Simulation summary

According to r2SCAN+rVV10, monoclinic titanium tungsten nickel boride TiW2NiB3 in C2/m has a net moment of 0.00 μB per atom.

At the r²SCAN level, RbLiWO4 in Pc shows a net moment of 0.00 μB per atom.

At the r2SCAN+rVV10 level, orthorhombic LiLa2HO3 in Immm shows a net moment of 0.00 μB per atom.

According to r2SCAN+D4, orthorhombic tungsten molybdenum selenide WMoSe4 in Pmma has a net moment of 0.00 μB per atom.

According to r2SCAN+D4, monoclinic mercury aluminum sulfide Hg3Al2S4 in C2/m has a net moment of 0.00 μB per atom.

According to GGA-PBEsol, ScMgPdAl in F-43m has a net moment of 0.00 μB per atom.

According to r²SCAN, cubic tantalum copper germanide Ta6CuGe in Pm-3 has a net moment of 0.00 μB per atom.

At the r²SCAN level, cubic TbPo in Fm-3m (remark: 4f moments left out) shows a net moment of 0.00 μB per atom.

According to r²SCAN, LiSr2Ge6 in Amm2 has a net moment of 0.00 μB per atom.

At the rev-vdW-DF2 level, rhombohedral AlGePo in R-3m shows a net moment of 0.00 μB per atom.

According to r²SCAN, cubic sodium iridium tin hydride NaIrSnH6 in F-43m has a net moment of 0.00 μB per atom.

According to r²SCAN, tetragonal titanium iron ruthenium silicide Ti3Fe4Ru2Si3 in I4/mmm has a net moment of 0.00 μB per atom.

At the r²SCAN level, tetragonal barium holmium manganese oxide BaHoMn2O6 in P4/mmm (remark: 4f moments left out) shows a net moment of 0.70 μB per atom.

At the r2SCAN+rVV10 level, trigonal Zr2NBr2 in P-3m1 shows a net moment of 0.00 μB per atom.

At the r²SCAN level, tetragonal strontium nickel germanide SrNi4Ge4 in I4/m shows a net moment of 0.00 μB per atom.

According to r²SCAN, Zn3GaRhO6 in R3m has a net moment of 0.00 μB per atom.

According to r2SCAN+rVV10, tetragonal Li5Rh2 intermetallic in P4/mbm has a net moment of 0.00 μB per atom.

According to r²SCAN, LiMnS2 in P21/c has a net moment of 0.00 μB per atom.

According to r²SCAN, monoclinic gold tin phosphide AuSnP in Cc has a net moment of 0.00 μB per atom.

At the r²SCAN level, trigonal sodium osmium oxide NaOs3O9 in P-3m1 shows a net moment of 0.00 μB per atom.

At the r²SCAN level, monticellite (calcium magnesium orthosilicate) in Pnma shows a net moment of 0.00 μB per atom.

According to r²SCAN, rhombohedral Ni2Cu7Zn7Al3 intermetallic in R3m has a net moment of 0.00 μB per atom.

According to r2SCAN+rVV10, orthorhombic CdBr2 (cadmium dibromide) in Pnnm has a net moment of 0.00 μB per atom.

According to vdW-DF-cx, orthorhombic AsP in Pnma has a net moment of 0.00 μB per atom.